Calculated properties

| Formula | Symmetry | Case | measured | Functional | Remark | Surface energy [J/m2] |
|---|---|---|---|---|---|---|
| Al2NP | R3m | (11-20) surface, 10.3 Å film | - | DFT-PBEsol | - | 0.4 |
| AlTaO4 | Pbcn | (010) surface, 11.3 Å film | - | DFT-PBE | doubtful: it includes the strain energy of another functional's geometry | 1.3 |
| Sr2ZrTiO6 | I4/m | (100) surface, 8.3 Å thick | - | SevenNet-0 (machine-learned potential) | - | 0.9 |
| orthorhombic Mo2C | - | (010) surface, 6.1 Å thick | - | DFT-PBE | - | 3.0 |
| hcp Cu | - | (0001) surface, 10.5 Å thick | Cu (Fm-3m): mean surface energy 1.65 J/m² | EAM (force field) | - | 1.2 |
| HfN | P63mc | (11-20) surface, 6.9 Å thick | - | PET-OMat-S (machine-learned potential) | - | 1.3 |
| ZnTi4As4Se | I4/mmm | (001) surface, 5.1 Å thick | - | rev-vdW-DF2 | doubtful: it includes the strain energy of another functional's geometry | 0.7 |
| ScInAlN3 | P3m1 | (11-20) surface, 7.9 Å thick | - | DFT-PBE | - | 2.0 |
| Ta2NbC3 | I4/mmm | (001) surface, 13.3 Å thick | - | SevenNet-0 (machine-learned potential) | - | 1.7 |
| SrHg | Pm-3m | (110) surface, 8.5 Å thick | - | DFT-PBE | - | 0.5 |
| anti-NiAs-type NbN | - | (10-10) surface, 5.2 Å thick | - | PET-OMat-S (machine-learned potential) | - | 1.6 |
| ordered Zn0.5Cd0.5O | P4/mmm | (110) surface, 6.8 Å thick | - | DFT-PBEsol | - | 0.5 |
| lacunar spinel Mo4GaS8 | F-43m | (001) surface, 4.8 Å thick | - | DFT-PBEsol | - | 0.6 |
| Ir2SbAsS2 | P21 | (001) surface, 11.8 Å thick | - | DFT (LDA) | doubtful: it includes the strain energy of another functional's geometry | 1.5 |
| V2WTi | Fm-3m | (110) surface, 4.3 Å thick | - | WC | doubtful: it includes the strain energy of another functional's geometry | 2.6 |
| wurtzite MgO | P63mc | (10-10) surface, 5.7 Å film | MgO (Fm-3m): mean surface energy 1.2 J/m² (approximate) | DFT (LDA) | doubtful: it includes the strain energy of another functional's geometry | 1.4 |
| In3As2Sb | P3m1 | (11-20) surface, 8.8 Å thick | - | DFT-PBE | doubtful: it includes the strain energy of another functional's geometry | 0.4 |
| WHfO4 | Pmn21 | (100) surface, 4.6 Å thick | - | PET-MAD-S 1.6 (machine-learned potential) | - | 1.9 |
| ZnO | P42/mnm | (100) surface, 11.1 Å thick | - | DFT-PBEsol | - | 0.7 |
| rhombohedral Bi | R-3m | (10-11) surface, 14.8 Å thick | Bi (phase not stated): mean surface energy 0.55 J/m² (523 K, approximate value) | DFT-PBE | - | 0.3 |
| Li2TaNbO6 | Amm2 | (010) surface, 9.8 Å thick | - | DFT-PBE | doubtful: it includes the strain energy of another functional's geometry | 0.2 |
| AuInTe2 | P3m1 | (11-20) surface, 9.1 Å thick | - | DFT-PBEsol | - | 0.2 |
| MgHgZnS3 | P3m1 | (11-20) surface, 6.0 Å thick | - | DFT-PBEsol | - | 0.4 |
| body-centered cubic K | - | (001) surface, 10.4 Å thick | K (bcc, Im-3m): mean surface energy 0.149 J/m² | DFT-PBEsol | - | 0.1 |